DFT results

ordered MgSn0.5Ge0.5O2 (Cm)
functional: DFT-LDA
hole mass (harmonic mean over directions): 0.668 m_e

C5H7Cl2N5 (Pnma)
functional: DFT-LDA
remark: doubtful
hole mass (harmonic mean over directions): 2.546 m_e

hexagonal diamond Si (P63/mmc), +1.5% shear strain between [11-20] and [0001]
functional: GFN1-xTB (tight binding)
hole mass (harmonic mean over directions): 0.377 m_e
energy relative to the unstrained cell: 0.536 meV/atom
shear stress: 0.520 GPa
measured: unstrained Si (Fd-3m): hole mass = 0.49 m_e (300 K)

CsNa2TaSe3O (Cm), at 2 GPa
functional: LAK
hole mass (harmonic mean over directions): 1.172 m_e

Y2CuAgSe4 (C2/m), C2/m order with 100% unlike pairs
functional: optB88-vdW
hole mass (harmonic mean over directions): 0.398 m_e

K2Sn4SeS7 (P1), +2% biaxial strain in the (010) plane
functional: DFT (PBEsol)
remark: doubtful
hole mass (harmonic mean over directions): 2.446 m_e

C13H6S12 (P-1), at 0.5 GPa
functional: rVV10
hole mass (harmonic mean over directions): 1.079 m_e

CaSrPBr (R3m)
functional: r2SCAN meta-GGA
hole mass (harmonic mean over directions): 0.811 m_e
shear modulus (Hill average): 21.58 GPa
Young's modulus (Hill average): 53.69 GPa
elastic constant C11: 72.98 GPa
elastic constant C12: 21.31 GPa